PBEsol gives the Ag impurity on the (111) surface of Al (Fm-3m, #225) (unreconstructed vicinal (332) surface, close-packed B-type steps (triangular microfacet), terrace width 13.1 Å, one Ag per 8.5 Å of step length, relative to Ag substituting for a surface Al atom at the terrace center) (remark: not checked against measurements; sensitive to the k-mesh) a site energy (in place of a step-edge Al atom) of -0.25 eV, a site energy (in place of a top-layer Al atom at the step's foot) of 0.06 eV, a site energy (attached to the step as an adatom, with the extra Al atom at the bulk's energy) of 0.02 eV and a site energy (as an adatom on the terrace, with the extra Al atom at the bulk's energy) of 0.79 eV. r2SCAN predicts that a Zn atom (bonded to 5 O; to 6 O without the defect; 2.73 Å from the defect) at interstitial H (charge +1; as a hydroxyl; nearest metals Ga at 2.4 Å, Ga at 2.4 Å, Zn at 2.6 Å, Zn at 2.7 Å and In at 2.8 Å) in In-Ga-Zn oxide (amorphous, 1:2:1 metal atomic ratio) (remark: not checked against measurements; a learned potential made the glass; without the cell's charged background, about 0.2 eV higher per unit of positive charge; with the core hole its sign may differ) has an initial-state Zn 1s binding-energy shift (relative to its element's mean in the defect-free film) of 0.20 eV and an initial-state Zn 1s binding-energy shift (relative to the same atom without the defect) of 0.18 eV. r²SCAN with semicore states predicts that an O atom (bonded to 2 In and 2 Ga at 1.94 to 2.21 Å) (the lower in coupling of 2 such) in In-Ga-O in the amorphous phase (In:Ga at. ratio 1:1) (quenched sample no. 8, free of defects) (remark: such values missed their lab check; a learned potential made the glass) has a quadrupole coupling C_Q of ¹⁷O of 2.62 MHz. transition-state theory with Eckart tunneling on CCSD(T)//ωB97X-D3(BJ) predicts that the reaction of In(CH3)F2 with HF to form InF3 and CH4 in the gas phase (remark: the same calculation in ωB97M-V missed its lab check on rates; its basis overbinds saddles with such heavy atoms, so the barrier is probably too low) has a log10 of the rate constant in cm³ molecule⁻¹ s⁻¹ (100 °C, high-pressure limit) of -22.1, a log10 of the rate constant in cm³ molecule⁻¹ s⁻¹ (200 °C, high-pressure limit) of -20.2, a log10 of the rate constant in cm³ molecule⁻¹ s⁻¹ (300 °C, high-pressure limit) of -19.0 and a log10 of the rate constant in cm³ molecule⁻¹ s⁻¹ (400 °C, high-pressure limit) of -18.1. r2SCAN gives a vacant Se site in sphalerite ZnSe (defect charge of 0) (remark: the vacancy's electrons may be shared out unevenly) a Bader charge of Zn (mean over 3 atoms 1.9 Å from the defect's centre) of 0.56 e, a Bader charge of Zn (one atom 3.0 Å from the defect's centre) of 0.76 e, a Bader charge of Se (mean over 6 atoms 3.8 Å from the defect's centre) of -0.80 e, a Bader charge of Se (mean over 3 atoms 3.9 Å from the defect's centre) of -0.80 e and a Bader charge of Se (mean over 3 atoms 4.0 Å from the defect's centre) of -0.79 e. HSE06 on r²SCAN geometries gives an In atom (bonded to 6 O; 3.44 Å from the defect) at an O vacancy holding two H (charge +2; as one H on metal and a hydroxyl; the missing O was bonded to 1 In, 2 Ga and 1 Zn; nearest metals Ga at 1.7 Å, Zn at 2.0 Å, In at 2.2 Å, Ga at 2.9 Å and In at 3.8 Å) in In-Ga-Zn oxide (amorphous, 2:1:1 metal atomic ratio) (remark: such values missed their lab check, which had only other elements; a learned potential made the glass) a quadrupole coupling C_Q of ¹¹⁵In of 206 MHz. HSE06 gives Ni on S's site in free-standing monolayer 1T-HfS2 (remark: a further charge may be stable) a most stable charge with Fermi level in mid gap of 1 e, a highest stable charge of 2 e and a lowest stable charge of 0.00 e. rev-vdW-DF2 predicts that an adatom of N on free-standing monolayer MoSi2N4 (remark: not checked against measurements) has a binding energy of the free neutral atom to the sheet (positive if bound) of 0.46 eV. r2SCAN predicts that an O atom (bonded to 1 In and 3 Ga; 2.59 Å from the defect) at interstitial H (charge -1; as H on metal; nearest metals Ga at 1.5 Å, Ga at 1.9 Å, Ga at 2.8 Å, In at 3.0 Å and Ga at 3.1 Å) in amorphous In-Ga oxide (In:Ga = 1:2) (remark: not checked against measurements; a learned potential made the glass; usually not the lowest form at this charge; without the cell's charged background, about 0.2 eV higher per unit of positive charge; with the core hole its sign may differ) has an initial-state O 1s binding-energy shift (relative to its element's mean in the defect-free film) of 0.72 eV and an initial-state O 1s binding-energy shift (relative to the same atom without the defect) of 0.01 eV. LAK on r²SCAN geometries gives an H atom (of a hydroxyl; nearest O at 0.974 and 2.00 Å; its O has In at 2.15 Å (which has 5 O), In at 2.17 Å (5 O)) at interstitial H (charge -1; as a hydroxyl; nearest metals In at 2.6 Å, In at 2.7 Å, In at 2.9 Å, In at 3.2 Å and In at 3.2 Å) in amorphous In2O3 (remark: such values missed their lab check, which had only other elements; a learned potential made the glass; metals trap two of the electrons, and in HSE06 such forms are almost never as stable as charge +1; includes a lasting rearrangement of the glass) a quadrupole coupling C_Q of ²H of 0.272 MHz and a field-gradient asymmetry η of 0.07. PBE0-D3(BJ)//ωB97X-D3(BJ) predicts that gas-phase abstraction from AlH(CH3)2 by atomic oxygen to form AlH(CH2)(CH3) and OH (remark: the same calculation in ωB97M-V missed its lab check on activation energies; the saddle lies below the separated products) has an activation enthalpy at 298 K (from separated reactants, triplet path) of -118.3 kJ/mol. HSE06 gives Mg-Si co-doped wurtzite Al0.67Sc0.33N with 2.08% Mg and 2.08% Si on the cation sites (0 GPa, Al30Sc16SiMgN48 quasirandom supercell, single configuration) (remark: this method missed its lab check) a theoretical band gap (counting any defect levels) of 4.67 eV.